Compound; Space group; System; Functional; r_min(H–P), charge state q = +1 [Å]; r_min(H–Al), charge state q = -1 [Å]
InAlP2; P-4m2; H interstitial (H_i); HSE06; 1.44; 1.85